Simulation summary

Crystal, System, Functional, Remark, Result
clean (110)-oriented RuAl surface, "C atom (in CH3; bonded to 3 H, and to 2 Ru and Al of the surface) of reacted ZnMe2 (split into CH3Zn (on Ru) and CH3 (on Al and Ru)), coverage 1.00 per nm²", RPBE ΔSCF on r2SCAN+rVV10 geometries, not checked against measurements; other products may be lower, "core-level C 1s binding-energy shift (relative to C bonded to 3 H and Zn in gaseous ZnMe2, after adding the adsorbate-free surface's work function) -0.87 eV"
bare C54-phase TiSi2(001), "C atom (in C6H7; bonded to 3 H and C) of reacted Pt(MeCp)Me3 (split into C3H9Pt (on Si and Ti) and C6H7 (on Ti)), coverage 0.64 per nm²", RPBE ΔSCF on r2SCAN+rVV10 geometries, "not checked against measurements; the thin slab distorts; the surface is metastable, as it has a lower form; other products may be lower", "core-level C 1s binding-energy shift (relative to C bonded to 3 H and C in gaseous Pt(MeCp)Me3, after adding the adsorbate-free surface's work function) -1.83 eV"
bare Pnma-NiSi(010) (shortest cell edge along b), "C atom (bonded to 3 H and In; one of 2 alike) of intact adsorbed InMe3, coverage 0.89 per nm²", RPBE ΔSCF on r2SCAN+rVV10 geometries, "not checked against measurements; the thin slab distorts; the surface is metastable, as it has a lower form; partly dissociated, with a bond stretched by over 18%; at best metastable, as a reacted form is lower", "core-level C 1s binding-energy shift (relative to C bonded to 3 H and In in gaseous InMe3, after adding the adsorbate-free surface's work function) -1.43 eV"
cubic diamond (C), "substitutional Mg atom, charge -2, atom: C with 3 C at 1.48 Å and 1 Mg at 1.83 Å, 1.8 Å from the defect", HSE06 ΔSCF on r2SCAN geometries, such values missed their lab check, core-level C 1s binding-energy shift (relative to the perfect crystal) -4.86 eV